Calculated properties

an As vacancy near the interface of HfO2 on Ga-terminated GaAs(001), 7.6 Å into the GaAs from interface 1, the upper cation-terminated (001) face of GaAs against HfO2, at a site bonded to 4 Ga | HSE (remark: one site in one model; a metastable level; this method missed its lab check) | transition level above valence band of GaAs (+1/0): 0.67 eV | transition level below conduction band of GaAs (+1/0): 0.58 eV | transition level above valence band of amorphous HfO2 (+1/0): 2.82 eV | transition level below conduction band of amorphous HfO2 (+1/0): 2.74 eV | transition level above valence band of GaAs (0/-1): 0.53 eV | transition level below conduction band of GaAs (0/-1): 0.72 eV